Computed values

According to PBEsol, RePt2SSe5 (P3m1) has an electronic DOS in a window of about ±0.2 eV centered on the Fermi energy of 0.422 states/eV per atom, a spin polarization ratio near the Fermi energy of 57.19 % and a largest atomic spin magnetic moment of 1.081 μB.
At the SevenNet-0 (machine-learned potential) level, In3MgCa3Sr (R3m) (R3m order with 25% unlike pairs) shows a formation energy per atom of -0.4 eV per atom.
According to LDA, Cu2TlCsCl4 (I222) has a computed smallest valence-to-conduction band gap at the same k-point of 2.826 eV.
According to PET-OMat-S (machine-learned potential), KTlCdSnSe4 (I222) has a formation energy per atom of -0.7 eV per atom.
At the r2SCAN+D3(BJ) level, CF4 (C2/c) (at 8 GPa) (remark: without LO-TO splitting) shows a highest Γ-point phonon frequency of 1325 cm⁻¹.
According to MACE-MPA-0 (machine-learned potential), CoTi3Zr3SeS (P-6) has a formation energy per atom of -0.8 eV per atom.
At the WC level, CoRu4Mo3 (Cmm2) shows a computed E_g of 0.0 eV.
According to vdW-DF3-opt1, Cs2TeCl4I2 (I4/m) has a computed E_g of 1.5 eV.
According to PET-OMat-S (machine-learned potential), NiTa (Pnma) has a lowest Γ-point phonon frequency excluding acoustic modes (imaginary reported as negative) of 67.95 cm⁻¹.
At the LAK level, V2SiN2S2 (P-6m2) shows a computed E_g of 0.0 eV.
At the r2SCAN+rVV10 level, VCa2O4 (Pbam) (spins alternating (010) planes) shows a net spin moment of 0.0 μ_B/atom.
According to HSE06, Cs3TlF6 (I4/mmm) has a computed E_g of 5.1 eV.
According to r2SCAN+rVV10, molysite (FeCl3) (R-3) (remark: not the ground state) has a density of 2.937 g cm⁻³, a mean NN distance of 2.383 Å, an a-axis lattice constant of 6.049 Å, a c-axis lattice parameter of 17.36 Å and an average nearest-neighbor distance at the 2-coordinate Cl site of 2.383 Å. In the lab, it shows a density of 2.912 g/cm³ (molysite, calculated from cell, X-ray) and a = 6.065 Å (BiI3 type).
At the r2SCAN level, As2S2Te (I4/mmm) (on the lattice of Sb2S2Te) shows an electronic DOS in a window of about ±0.2 eV centered on the Fermi energy of 0.419 states/eV per atom.
According to PBEsol, Al8AuPd7 (Cm) has an electronic DOS in a window of about ±0.4 eV centered on the Fermi energy of 0.374 states/eV per atom.
According to r2SCAN+rVV10, SnCo2SeS2 (C2/m) has an atomic volume of 17 Å³/atom.